Within HSE, AgGaS2 (R3m) (remark: doubtful: it includes the strain energy of another functional's geometry) is found to have a formation energy from the elements of -0.44 eV/atom. As measured, AgGaS2 (I-42d) has a formation enthalpy of -302.8 kJ/mol, or -0.7846 eV/atom (298 K, EMF).
Y2RuPtZn (Imm2) was studied in TM (remark: doubtful: it includes the strain energy of another functional's geometry), where its formation energy from the elements equals -0.64 eV/atom.
SrAg2Al (R3m) was studied in GGA-PBEsol, where its formation energy from the elements equals -0.19 eV/atom.
V2PtSi2 (Immm) was studied in r²SCAN+rVV10, where its formation energy from the elements equals -0.51 eV/atom.
Within HSE, MnZnSi (I4/mmm) (remark: doubtful) is found to have a formation energy from the elements of 0.23 eV/atom.
Ni2AgAl3 (P4/mmm) was studied in GGA-PBEsol, where its formation energy from the elements equals -0.48 eV/atom.
Ti2Au3 (P4/nmm) was studied in vdW-DF2, where its formation energy from the elements equals -0.35 eV/atom.
BaAl2Se4 (Cccm) was studied in r²SCAN+D4, where its formation energy from the elements equals -1.52 eV/atom.
Au4Pd3 (I4/mmm) was studied in r²SCAN, where its formation energy from the elements equals -0.07 eV/atom.
Zr3FeZn2 (P4/mmm) was studied in GGA-PBEsol, where its formation energy from the elements equals -0.27 eV/atom.
Ta3Sb (Pm-3n) was studied in r²SCAN, where its formation energy from the elements equals -0.16 eV/atom.
SrAu6F8 (R-3) was studied in GGA-PBEsol, where its formation energy from the elements equals -1.03 eV/atom.
Within RPA@r²SCAN, AlP (P-6m2) is found to have a formation energy from the elements of -0.19 eV/atom. Experimentally, AlP (cubic, F-43m) has a formation enthalpy of -164.4 kJ/mol (298 K).
Within PBEsol+SOC, α′-Ag3In (Pm-3m) is found to have a formation energy from the elements of -0.05 eV/atom.
Within PET-OMat-S (machine-learned potential), VWAgPt (Pmmm) is found to have a formation energy from the elements of 0.16 eV/atom.
Within OFR2, Cs2SrH4 (I4/mmm) is found to have a formation energy from the elements of -0.39 eV/atom.
CuAg4In3 (P-6m2) was studied in AM05 (remark: doubtful: it includes the strain energy of another functional's geometry), where its formation energy from the elements equals 0.12 eV/atom.
BaPdZnIn (R3m) was studied in HSE, where its formation energy from the elements equals -0.56 eV/atom.
TaIrPtNi (I-4m2) was studied in LDA (remark: doubtful: it includes the strain energy of another functional's geometry), where its formation energy from the elements equals -0.56 eV/atom.
Sr2GeSe4 (P21/m) was studied in AM05, where its formation energy from the elements equals -1.37 eV/atom.
Within r²SCAN+SOC, Sn5Ge4Si3 (Cm) (remark: doubtful: it includes the strain energy of another functional's geometry) is found to have a formation energy from the elements of 0.15 eV/atom.
InAlS2 (P-1) was studied in GGA-PBEsol, where its formation energy from the elements equals -0.80 eV/atom.
CaSc2In3 (P4/mmm) was studied in r²SCAN, where its formation energy from the elements equals -0.53 eV/atom.
Sr2SiAl7 (P-4m2) was studied in LDA, where its formation energy from the elements equals -0.22 eV/atom.
Pb2NiF6 (P-3) was studied in RPA@r²SCAN (remark: doubtful: it includes the strain energy of another functional's geometry), where its formation energy from the elements equals -2.32 eV/atom.
Within HSE, PdPtGe (P63mc) is found to have a formation energy from the elements of -0.62 eV/atom.
Pb4ZnSSe4 (R3m) was studied in GGA-PBEsol, where its formation energy from the elements equals -0.36 eV/atom.
Within GGA-PBEsol, Ta2NbPd6Al3 (Cmmm) is found to have a formation energy from the elements of -0.62 eV/atom.
MgCdV2O7 (C2) was studied in r²SCAN, where its formation energy from the elements equals -2.50 eV/atom.
Within r²SCAN+D3(BJ)-ATM, AsPS3 (Pc) is found to have a formation energy from the elements of -0.25 eV/atom.
SrAuSb (P-6m2) was studied in optB88-vdW, where its formation energy from the elements equals -0.93 eV/atom.
Within SOGGA, In3Ga2AsSb4 (R3m) is found to have a formation energy from the elements of -0.05 eV/atom.